First-principles data

[DFT-r2SCAN] tetragonal K2O9Ta5 (space group P4/mmm, No. 123): magnetic moment per atom = 0.00 μ_B/atom
[r2SCAN+rVV10] rock-salt terbium monoselenide (space group Fm-3m, No. 225) (remark: 4f moments left out): magnetic moment per atom = 0.00 μ_B/atom
[DFT-r2SCAN] triclinic AgAsRb2S4 (space group P-1, No. 2): magnetic moment per atom = 0.00 μ_B/atom
[r2SCAN+rVV10] HgSn2As2 (space group R-3m): magnetic moment per atom = 0.00 μ_B/atom
[r2SCAN+U] Ca12BiFe4Al3Zr8Si4O48 (space group C2): magnetic moment per atom = 0.00 μ_B/atom
[DFT-PBEsol] orthorhombic NSc2Zn (space group Cmcm, No. 63): magnetic moment per atom = 0.00 μ_B/atom
[DFT-r2SCAN] triclinic Co4Si (space group P-1, No. 2): magnetic moment per atom = 1.23 μ_B/atom
[HSE06+D3] orthorhombic BaIn2Te4 (space group Cccm, No. 66): magnetic moment per atom = 0.00 μ_B/atom
[DFT-r2SCAN] orthorhombic silver niobate (AgNbO3) (space group Cmcm, No. 63): magnetic moment per atom = 0.00 μ_B/atom
[HSEsol] Cu8In4Al4PTe15 (space group P1): magnetic moment per atom = 0.00 μ_B/atom
[DFT-r2SCAN] TiVSiC (space group P-3m1): magnetic moment per atom = 0.00 μ_B/atom
[DFT-r2SCAN] orthorhombic B6Cr5 (space group Cmmm, No. 65): magnetic moment per atom = 0.00 μ_B/atom
[DFT-HSE06] orthorhombic Mn2O5V (space group Pnma, No. 62) (remark: the magnetic order is undecided): magnetic moment per atom = 0.12 μ_B/atom
[DFT-PBEsol] Li2BaAu3 (space group Cmcm): magnetic moment per atom = 0.00 μ_B/atom
[r2SCAN+rVV10] tetragonal Ca2Cs3F7 (space group I4/mmm, No. 139): magnetic moment per atom = 0.00 μ_B/atom
[DFT-r2SCAN] Ho2IrGe (space group Amm2) (remark: 4f moments left out): magnetic moment per atom = 0.00 μ_B/atom